Simulation summary

Formula; Space group; System; Functional; Result
Ni5Co4Cu3; Pmm2; at 10 gigapascals; DFT (PBEsol); net magnetic moment μ 0.76 Bohr magnetons per atom
ScIn2SiS2; C2/c; at 2 GPa; PET-OMat-S (machine-learned potential); volume per atom 21.6 Å3/atom
C13H10N4O5; C2; at 1.5 gigapascals; HISS; calculated lowest direct bandgap 3.171 eV
Hg4BeTe5; I-4; +1.6% biaxial strain parallel to (001); optPBE-vdW; volume per atom 34.2 Å3/atom